Simulation summary

non-crystalline InGaZnO4 formed by cooling at 3 kelvin per picosecond, Zn atom (bonded to 4 O; 3.52 Å from the defect) at interstitial H (charge -1; as H on metal; nearest metals Zn at 1.6 Å, Zn at 1.8 Å, Ga at 3.0 Å, Zn at 3.4 Å and Zn at 3.4 Å) / r²SCAN (remark: not checked against measurements; a learned potential made the glass; usually not the lowest form at this charge; includes a lasting rearrangement of the glass; without the cell's charged background, about 0.2 eV higher per unit of positive charge; with the core hole its sign may differ) / initial-state Zn 1s core-level binding energy shift relative to the Zn average in the defect-free film 0.24 eV / initial-state ΔBE(Zn 1s) vs. the same atom without the defect 0.08 eV